Within DFT-PBEsol, hexagonal ruthenium niobium nitride RuNbN2 (P-6m2) is found to have a ρλ figure of merit for basal-plane transport of 9.101 10⁻¹⁶ Ω m² and a ρ_0λ along c of 7.103 10⁻¹⁶ Ω m².